Simulation summary

* CoInSn in P4/mbm, No. 127, 1:1 superlattice: r2SCAN meta-GGA density of states within about 0.4 eV of the Fermi energy 0.632 states/eV per atom, VRH shear modulus G 52.89 GPa, VRH-averaged elastic modulus E 134.5 GPa, ν_VRH 0.271, vL (polycrystal) 4.380 km/s, isotropic aggregate VS 2.455 km/s
* Au2NiGa in I4/mmm, No. 139: GGA-PBEsol C33 171.5 GPa, C44 60.20 GPa, highest Gamma-point phonon wavenumber of the calculated cell 192.2 cm⁻¹, ν_VRH 0.431, vL (polycrystal) 3.695 km/s, isotropic aggregate VS 1.287 km/s